Calculated properties

Formula, Case, Method, Remark, ΔH_298 with respect to the isolated reactants [kJ/mol]
gas-phase InCl3 + Ga(CH3)3 ligand-exchange product complex before dissociation into In(CH3)Cl2 and Ga(CH3)2Cl, singlet state, PBE0-D3(BJ)//ωB97X-D3(BJ), not checked against measurements, -166.9